crystal	space group	case	theory	remark	result
IGZO	#10	tungsten replacing gallium (WGa), Ga and Zn ordered in rows, charge +1, spin 1, about Cs symmetry, nucleus: In with 6 O at 2.14 to 2.23 Å, 3.69 Å from the atom with the most spin, mean of 2 alike	HSE06	the isotropic part lacks core polarization	isotropic ¹¹⁵In hyperfine coupling a 76.0 MHz; axial ¹¹⁵In hyperfine coupling b (A∥ = a + 2b) 1.98 MHz
gas-phase ion-pair formation e⁻ + ZnH(NMe2) → ZnH⁻ + NMe2⁺ (rearranged) + e⁻	-	-	PBE0-D3(BJ)//ωB97X-D3(BJ)	not checked against measurements	thermochemical threshold energy at 0 K 7.92 eV
a-Al2O3/a-SiO2 stack	-	O atom (bonded to 1 Si at 1.69 Å and 2 Al at 1.85 to 1.94 Å; 4.7 Å from the defect's centre; 0.8 Å into the amorphous Al2O3 from the interface) at an O vacancy (charge +1; spin moment 1 μB; 2.6 Å into the amorphous Al2O3 from the interface) in a stack	PBEsol ΔSCF on HSE06 geometries	atoms' shifts narrowly missed their lab check; one small model of the interface; the mean of any spin-split line	core-level O 1s binding-energy shift (relative to the same atom without the defect) 2.16 eV
α-cristobalite SiO2(101) slab terminated by 2.4 Me3SiO and 2.4 OH groups per nm² of surface	-	surface O atom (bonded to H and Si, and to Ti of the adsorbate; 3.3 Å below the adsorbate-free surface's top heavy atom) beside intact adsorbed TiBr4, θ = 0.61 nm⁻²	HSE06 ΔSCF on r²SCAN+rVV10 geometries	its lab check passed, but had no case like this; one of several forms of this termination	core-level O 1s binding energy (from the vacuum level of the adsorbate-free surface, calibrated to one measured line) 538.31 eV; core-level O 1s binding-energy shift (relative to the substrate's own line) 1.08 eV